First-principles data

We ran r2SCAN on LuNi2B2C (space group I4/mmm) (-1% biaxial strain in the (110) plane) and found that its mean atomic volume is 10.3 Å3/atom.
When Ni3Si (space group Pm-3m) is calculated with PBE, the direction-averaged Drude plasma frequency is 1.785 eV, the direction-averaged ρλ is 25.09 10⁻¹⁶ Ω m², the Poisson's ratio (Voigt–Reuss–Hill average) is 0.287, the isotropic aggregate VP is 6.690 km/s, the polycrystalline shear wave velocity is 3.654 km/s and the Debye temperature from elastic wave velocities is 549.2 K.
We ran PBE+D3(BJ) on W2MoReS8 (space group P3m1) (at 4 GPa) and found that its ΔV/V is -5.771 %.
When Ge2SbAlTe5 (space group P3m1) is calculated with HSEsol, the calculated VBM–CBM gap is 0.29 eV.
When α-MoSi2 is calculated with PBEsol, the ρ is 6.347 g/cc, the average nearest-neighbour interatomic distance is 2.586 Å, the lattice constant a is 3.190 Å, the length of lattice vector c is 7.821 Å and the smallest separation between any molybdenum atom and another atom is 2.599 Å. Experimentally, it has a density of 6.2 g/cm³ (ceramic, true density) and a = 3.206, c = 7.845 Å (α, tetragonal).
We ran PBEsol on PtMn (space group P4/mmm) (+0.5% biaxial strain in the (110) plane) (remark: not the ground state) and found that its strain component in the direction normal to (110) is -0.545 %.
We ran revPBE on VH (space group Fm-3m) (in the unit cell of NiH) (remark: without LO-TO splitting) and found that its ω_max(Γ) is 1295 cm^-1.
When CdHgZnSe3 (space group P3m1) is calculated with Stillinger-Weber (force field), the wavenumber of the lowest-lying optical phonon at the Brillouin zone centre (negative if imaginary) is 49.83 cm^-1.